Computed values

With r²SCAN+rVV10, we obtain for Nb₂Sn₂Te₅SSe₂ [Cm] a V/N of 28.7 Å^3/atom.
With GGA-PBEsol, we obtain for a silicon-for-antimony substitution in Hf₂CSb [R3̄m] (substitution level 1/7) a density of electronic states g(E) within roughly 0.4 eV on either side of the Fermi level of 0.555 states/eV per atom.
With GGA-PBEsol, we obtain for a platinum-for-copper substitution (site 3 of 5) in LaCu₁₀In [Pmmm] (substitution level 1/20) a density of electronic states g(E) within roughly 0.4 eV on either side of the Fermi level of 0.413 states/eV per atom.
With HSE06@PBE, we obtain for a neutral Si interstitial in beta-Si3N4 [P63/m] (28-atom cell) a calculated largest gap near EF of 2.050 eV and a calculated HOMO-LUMO energy gap ΔEHL of 1.940 eV. Experimentally, undoped Si3N4 (amorphous) has a band gap of 5.0 eV (stoichiometric).
With MACE-MPA-0 (machine-learned potential), we obtain for Cu₄InSn₂Bi [Pmm2] a transverse elastic wave velocity in the polycrystal of 1.552 km/s and a Debye temperature from elastic constants of 191.8 K.
Calculations on Y₂MnSe₂S₂ [Imma] with HSE06 hybrid DFT yield a largest local spin magnetic moment μ_spin of 4.471 Bohr magnetons.
With PET-OMat-S (machine-learned potential), we obtain for La₂YNi [P4mm] an elastic stiffness constant C44 of 16.20 GPa, a Poisson's ratio (Hill) of 0.303, a longitudinal wave velocity of the polycrystalline aggregate of 3.074 km/s, a transverse elastic wave velocity in the polycrystal of 1.635 km/s and a Debye temperature from elastic constants of 178.8 K.
Calculations on a (1 0 0)-oriented surface of Y₃Ag₈ [C2/m] (film thickness 9.1 Å) with GGA-PBEsol yield a density of electronic states g(E) within roughly 0.2 eV on either side of the Fermi level of 0.598 states/eV per atom.
Calculations on a (101̄0)-oriented surface of Al₂O₃ [P6₃/mmc] (film thickness 7.8 Å) with DFT-LDA yield a calculated bandgap energy of 2.89 eV. Measurements on bulk Al2O3 (phase not stated) find a band gap of 8.8 eV (approximate).
Calculations on the neutral tungsten vacancy (8-fold site) in TaW₂Mo₄ [I4mm] (35-atom cell, μi = μi(pure element)) with BEEF-vdW (remark: doubtful: it includes the strain energy of another functional's geometry) yield an E_f of 3.72 eV.
Calculations on a silver-for-platinum substitution in PtNi₂Cu₅ [Pbam] (substitution level 1/4) with r2SCAN meta-GGA yield a density of electronic states g(E) within roughly 0.4 eV on either side of the Fermi level of 0.739 states/eV per atom.
With HSE06 hybrid DFT, we obtain for a (112̄0)-oriented surface of NaCuBrI [P3m1] (film thickness 4.3 Å) an EA of 2.18 eV.
Calculations on Ba₃ZrCr₂O₉ [P3̄m1] with PBEsol+DMFT yield a largest persistent d-electron local moment in the paramagnet of 1.877 Bohr magnetons and a largest instantaneous d-shell magnetic moment of 2.345 Bohr magnetons.
With HSE12s, we obtain for the (100) surface of Rb2ZnAsH [P21/m] (13.4 Å film) (remark: doubtful: it includes the strain energy of another functional's geometry) a surface formation energy of 0.12 J m⁻².
Calculations on a neutral Si vacancy (site 2 of 2) in TaTi3Si2Ge2 [Pmm2] (32-atom cell) with GGA-PBEsol yield a density of electronic states g(E) within roughly 0.4 eV on either side of the Fermi level of 0.664 states/eV per atom.
Calculations on a neutral rhodium-on-scandium antisite (next to 4 Al, 4 Rh and 6 Sc) in Sc₃Rh₂Al [P4/mmm] (24-atom cell, μi = μi(pure element)) with GGA-PBEsol yield an E_f of 0.54 eV.
With r²SCAN+D3(BJ), we obtain for a (112̄0)-oriented surface of La₂RhPtP₂ [P6̄m2] (film thickness 4.1 Å) a density of electronic states g(E) within roughly 0.2 eV on either side of the Fermi level of 0.701 states/eV per atom.
Calculations on a (0 1 0)-oriented surface of KNaC₂ [Pnma] (film thickness 8.2 Å) with r²SCAN+D3(BJ)-ATM yield a calculated smallest direct gap of 4.038 eV.
Calculations on La₂Rh₄AuAs₃ [P4̄m2] with MS0 yield a density of electronic states g(E) within roughly 0.4 eV on either side of the Fermi level of 0.547 states/eV per atom.
With HSE06 hybrid DFT, we obtain for a magnesium-for-calcium substitution in SrCaAuN [P2₁/m] (substitution level 1/8) a ΔE_sub of 0.43 eV.
Calculations on FePd₆Zn₅ [C2/m] with HSE06 hybrid DFT yield a calculated bandgap energy of 0.00 eV.
Calculations on a germanium-for-arsenic substitution in InAl₂As₂Sb [I4̄m2] (substitution level 1/10) with SevenNet-0 (machine-learned potential) yield a ΔE_sub of 0.76 eV.
With r2SCAN meta-GGA, we obtain for a freestanding sheet of NbW₄S₈Se₂ [Cm] (2 ML) a work function Φ of 5.77 eV.
Calculations on a scandium-for-zirconium substitution (site 3 of 3) in HfZr₅In₆ [Immm] (substitution level 1/15) with r2SCAN meta-GGA yield a lattice parameter a of 4.437 Å, a length of lattice vector b of 8.877 Å, a c of 13.31 Å, a doped-site bond distance d_avg, averaged over the 12 nearest neighbours of 3.140 Å and a relative change in mean atomic volume of 0.032 %.
Calculations on a neutral tantalum-on-copper antisite (next to 3 Cu, 8 Ni and 1 Ta) in TaNi₆Cu₅ [P2/m] (24-atom cell, μi = μi(pure element)) with GGA-PBEsol yield an E_f of -0.61 eV.
Calculations on the (100) surface of IrB [Pnma] (11.5 Å film) with r2SCAN meta-GGA yield a density of electronic states g(E) within roughly 0.2 eV on either side of the Fermi level of 0.131 states/eV per atom.
Calculations on the (101) surface of W3RuIr2 [P4/mmm] (10.7 Å film) with HSE12s yield a density of electronic states g(E) within roughly 0.2 eV on either side of the Fermi level of 0.685 states/eV per atom.
With GAM, we obtain for a (1 0 0)-oriented surface of Ta₆VFe [I4/mmm] (film thickness 6.7 Å) (remark: doubtful) a density of electronic states g(E) within roughly 0.2 eV on either side of the Fermi level of 1.353 states/eV per atom.
With mBEEF, we obtain for a freestanding sheet of BiSF [P3m1] (2 ML) a calculated smallest direct gap of 1.447 eV.
With GGA-PBEsol, we obtain for a (1 0 0)-oriented surface of TiVC [I4̄m2] (film thickness 6.2 Å) a density of electronic states g(E) within roughly 0.2 eV on either side of the Fermi level of 0.817 states/eV per atom.
With GGA-PBEsol, we obtain for a (1 1 0)-oriented surface of HfTi₂Se [Cmcm] (film thickness 9.9 Å) a work function Φ of 3.38 eV.
Calculations on Ga₂SiO₅ [Cmcm] with MACE-MPA-0 (machine-learned potential) yield a V/N of 10.3 Å^3/atom.